Simulation summary

| formula | symmetry | method | absolute local spin moment on Pt including SOC [Bohr magnetons] |
|---|---|---|---|
| KPbPtBr<sub>6</sub> | P1 | r2SCAN+rVV10 | 0.47 |